Calculated properties

We ran a mean-field microkinetic model on rev-vdW-DF2 (worse than guessing on published processes) on thermal ALD of Rh on Rh(100) using Rh(acac)(CO)2 and O2 (doses: 10 Pa for 2 s then 100 Pa for 10 s, with 5 s purges, acac: acetylacetonate) (remark: this model missed its lab check; the model has no sink for the precursor's carbon, so any that stays limits growth; saturation is unsure, as dense layers rebuild the surface; self-limited growth) and found that its net growth per cycle of rhodium at a deposition temperature of 200 °C is 3.2 atoms/nm², its net growth per cycle of rhodium at a deposition temperature of 300 °C is 4.0 atoms/nm² and its net growth per cycle of rhodium at a deposition temperature of 400 °C is 4.0 atoms/nm².